| Compound | Symmetry | Method | ΔE<sub>f</sub> [eV per atom] |
|---|---|---|---|
| Cs<sub>3</sub>Na<sub>2</sub>CuAs<sub>2</sub> | P6<sub>3</sub>/mmc, hexagonal | r²SCAN+rVV10 | -0.45 |
| Li4Ir2ZnGe | P-4m2 | DFT (r2SCAN) | -0.36 |
| Rb<sub>3</sub>NaAg<sub>2</sub>H<sub>6</sub> | P-3m1, trigonal | DFT (r2SCAN) | -0.15 |
| RbAgPuSe<sub>2</sub>S | P2<sub>1</sub>/m, monoclinic | r²SCAN+rVV10 | -1.33 |
| TlNpSnBr<sub>6</sub> | P-31c, trigonal | r²SCAN+U | -1.35 |
| Sc<sub>3</sub>VNi<sub>12</sub> | P4/mmm, tetragonal | DFT (r2SCAN) | -0.34 |
| SrNi2In | R-3m | DFT (r2SCAN) | -0.20 |
| CsNa(BH<sub>4</sub>)<sub>2</sub> | R-3m, rhombohedral | DFT (r2SCAN) | -0.41 |
| Zr7Pt3 | P63mc | DFT (r2SCAN) | -0.74 |
| Zr6NiS2 | P-62m | DFT (r2SCAN) | -0.86 |
| SrNi<sub>4</sub>Ge<sub>6</sub> | I-42m, tetragonal | DFT (r2SCAN) | -0.23 |
| C24H44N2O4 | P-1 | r²SCAN+rVV10 | -0.26 |
| CaAl<sub>2</sub>I<sub>8</sub> | C2/m, monoclinic | r²SCAN+rVV10 | -1.04 |
| NaAg<sub>2</sub>AlF<sub>8</sub> | C2/m, monoclinic | DFT (r2SCAN) | -2.42 |
| SbPOF8 | P21/c | r²SCAN+rVV10 | -2.58 |
| Rh<sub>2</sub>ZnGa<sub>2</sub> | P4/mbm, tetragonal | DFT (r2SCAN) | -0.55 |
| BaLa5In3 | P-62m | DFT (r2SCAN) | -0.47 |
| Sc<sub>4</sub>Sb<sub>2</sub>PS | P2/m, monoclinic | DFT (r2SCAN) | -1.48 |
| Ti<sub>2</sub>Ga<sub>3</sub> | Fdd2, orthorhombic | DFT (r2SCAN) | -0.50 |
| KPuTeS | R3m | r²SCAN+rVV10 | -1.68 |
| Mg<sub>3</sub>Pd | P6<sub>3</sub>/mmc, hexagonal | DFT (r2SCAN) | -0.39 |
| PtCu<sub>6</sub> | R-3m, rhombohedral | DFT (r2SCAN) | -0.05 |
| U<sub>2</sub>ZrSe<sub>6</sub> | C2/m, monoclinic | r²SCAN+rVV10 | -1.48 |
| Sr<sub>2</sub>GdOsO<sub>6</sub> | C2/m, monoclinic | DFT (r2SCAN) | -2.70 |
| fcc scandium(III) hydride | - | DFT (r2SCAN) | -0.49 |
| KCrF4 | Cmcm | r²SCAN+U | -3.11 |
| C12H14O4S | P21 | r²SCAN+rVV10 | -0.28 |
| Fe<sub>2</sub>Ir | Cmcm, orthorhombic | DFT (r2SCAN) | -0.16 |
| VNiPt<sub>4</sub> | Cmmm, orthorhombic | DFT (r2SCAN) | -0.40 |
| Sr3TeO6 | P-1 | DFT (r2SCAN) | -2.56 |
| SrLa<sub>2</sub>F<sub>8</sub> | Cm, monoclinic | DFT (r2SCAN) | -4.36 |
| Ca<sub>7</sub>Ni<sub>4</sub>Ge<sub>13</sub> | P4/m, tetragonal | DFT (r2SCAN) | -0.53 |